Hf$_7$AlN$_2$ (space group Fm-3m, No. 225) was studied in r2SCAN meta-GGA, where its calculated density equals 12.28 g/cm3, its nearest-neighbor distance averaged over all atoms equals 2.410 angstrom, its unit-cell parameter a equals 8.902 angstrom and its average distance from the Hf site to the atoms in its nearest-neighbour shell equals 2.686 angstrom.

Within r2SCAN meta-GGA, AuPd$_2$SnBi (space group P3m1, No. 156) is found to have a calculated density of 10.60 g/cm3, a nearest-neighbor distance averaged over all atoms of 2.694 angstrom, a unit-cell parameter a of 4.024 angstrom, a length of lattice vector c of 8.240 angstrom and an average distance from the Pd site to the atoms in its nearest-neighbour shell of 2.713 angstrom.

Within r2SCAN meta-GGA, MgCd6S3Se4 (space group R3m) is found to have a calculated density of 6.129 g/cm3, a nearest-neighbor distance averaged over all atoms of 2.763 angstrom, a unit-cell parameter a of 3.931 angstrom, a length of lattice vector c of 67.48 angstrom and an average of the 6 shortest interatomic distances from the Mg site of 2.711 angstrom.

Within r2SCAN meta-GGA, Zr$_2$IrSi$_2$ (space group Immm, No. 71) is found to have a calculated density of 8.550 g/cm3, a nearest-neighbor distance averaged over all atoms of 2.566 angstrom, a unit-cell parameter a of 3.792 angstrom, a lattice constant b of 5.316 angstrom, a length of lattice vector c of 8.302 angstrom and an average of the 4 shortest interatomic distances from the Ir site of 2.393 angstrom.

Within HSE06 hybrid DFT, Fr2NiF6 (space group Fm-3m) (+1.5% biaxial strain in the (001) plane) is found to have a calculated density of 5.207 g/cm3, a nearest-neighbor distance averaged over all atoms of 2.117 angstrom, a shortest F–X distance (X in the first shell) of 1.778 angstrom and a longest F bond length in the first coordination shell of 1.780 angstrom.

Within DFT (PBEsol), BaSrSc$_4$O$_8$ (space group P1, No. 1) is found to have a calculated density of 3.623 g/cm3, a nearest-neighbor distance averaged over all atoms of 2.045 angstrom, a unit-cell parameter a of 5.622 angstrom, a lattice constant b of 5.679 angstrom, a length of lattice vector c of 8.741 angstrom and an average of the 4 shortest interatomic distances from the Sc site of 1.975 angstrom.

Mn5Al6 (space group Immm) was studied in DFT (PBEsol), where its calculated density equals 4.940 g/cm3, its nearest-neighbor distance averaged over all atoms equals 2.494 angstrom, its unit-cell parameter a equals 4.096 angstrom, its lattice constant b equals 5.963 angstrom, its length of lattice vector c equals 12.02 angstrom and its average distance from the Al site to the atoms in its nearest-neighbour shell equals 2.679 angstrom.

Within HSE06 hybrid DFT, CsNaCd$_2$P$_2$ (space group P4mm, No. 99) is found to have a calculated density of 4.351 g/cm3, a nearest-neighbor distance averaged over all atoms of 2.924 angstrom, a unit-cell parameter a of 4.406 angstrom, a length of lattice vector c of 8.700 angstrom and an average of the 4 shortest interatomic distances from the Cd site of 2.724 angstrom.

KHg2F5 (space group Immm) was studied in r2SCAN meta-GGA, where its calculated density equals 7.182 g/cm3, its nearest-neighbor distance averaged over all atoms equals 2.346 angstrom, its unit-cell parameter a equals 3.539 angstrom, its lattice constant b equals 5.937 angstrom, its length of lattice vector c equals 11.78 angstrom and its average of the 7 shortest interatomic distances from the Hg site equals 2.367 angstrom.

Within DFT (PBEsol), Ti$_5$Ir$_7$ (space group P-3m1, No. 164) is found to have a calculated density of 14.19 g/cm3, a nearest-neighbor distance averaged over all atoms of 2.633 angstrom, a unit-cell parameter a of 5.182 angstrom, a length of lattice vector c of 7.975 angstrom and an average distance from the Ir site to the atoms in its nearest-neighbour shell of 2.746 angstrom.

Within r2SCAN+rVV10, WSn$_3$S$_2$Se$_6$ (space group P3m1, No. 156) is found to have a calculated density of 6.170 g/cm3, a nearest-neighbor distance averaged over all atoms of 2.624 angstrom, a unit-cell parameter a of 3.690 angstrom, a length of lattice vector c of 24.60 angstrom and an average of the 6 shortest interatomic distances from the W site of 2.550 angstrom.

Ti$_6$MgS$_2$ (space group P-62m, No. 189) was studied in r2SCAN meta-GGA, where its calculated density equals 4.437 g/cm3, its nearest-neighbor distance averaged over all atoms equals 2.562 angstrom, its unit-cell parameter a equals 6.755 angstrom, its length of lattice vector c equals 3.557 angstrom and its average of the 6 shortest interatomic distances from the Mg site equals 2.553 angstrom.

ordered AlTe$_{0.5}$Se$_{0.5}$ (space group P-6m2, No. 187) was studied in HSE06+D3, where its calculated density equals 3.805 g/cm3, its nearest-neighbor distance averaged over all atoms equals 2.541 angstrom, its unit-cell parameter a equals 3.906 angstrom, its length of lattice vector c equals 17.21 angstrom and its average of the 4 shortest interatomic distances from the Al site equals 2.559 angstrom.

Within HSE06 hybrid DFT, ZnPb$_4$S$_4$Se (space group P1, No. 1) is found to have a calculated density of 6.966 g/cm3, a nearest-neighbor distance averaged over all atoms of 2.614 angstrom, a unit-cell parameter a of 4.383 angstrom, a lattice constant b of 7.189 angstrom, a length of lattice vector c of 9.155 angstrom and an average of the 4 shortest interatomic distances from the Pb site of 2.909 angstrom.

Within DFT (PBEsol), EuAuP (space group I-4m2) is found to have a calculated density of 9.882 g/cm3, a nearest-neighbor distance averaged over all atoms of 2.622 angstrom, a unit-cell parameter a of 4.154 angstrom, a length of lattice vector c of 14.80 angstrom and an average of the 12 shortest interatomic distances from the Eu site of 3.200 angstrom.

Ga$_2$Al$_4$Sb$_5$As (space group Cm, No. 8) was studied in r2SCAN meta-GGA, where its calculated density equals 4.566 g/cm3, its nearest-neighbor distance averaged over all atoms equals 2.599 angstrom, its unit-cell parameter a equals 14.27 angstrom, its lattice constant b equals 4.311 angstrom, its length of lattice vector c equals 12.17 angstrom and its conventional-cell β equals 115.2 deg.